Calculated properties

TM run on NdOs2Al2B (P4/mmm) (remark: doubtful: the cell isn't fully relaxed) finished: magnetization M = 0.56 μB/atom
MVS run on MnFe2Si (Fm-3m), -1.6% biaxial strain in the (110) plane finished: magnetization M = 1.60 μB/atom [observed: unstrained MnFe2Si (L2_1, Fm-3m): saturation moment per atom = 0.583 μB]
LDA (VWN) run on TiMnAlGa (I4/mmm) finished: magnetization M = 0.58 μB/atom
optB88-vdW run on Mn3Fe5 (R32) finished: magnetization M = 2.39 μB/atom
r2SCAN meta-GGA run on TcNiPdSe6 (P312) (remark: doubtful: a missing or small moment may come from starting with too little spin, or none) finished: magnetization M = 0.00 μB/atom
HSE06 hybrid DFT run on CrGa2Se4 (P-3m1) finished: magnetization M = 0.56 μB/atom
rSCAN run on B2 NiMn (Pm-3m) finished: magnetization M = 2.37 μB/atom
DFT-LDA run on In3V2NiSe6 (P-62m) finished: magnetization M = 0.00 μB/atom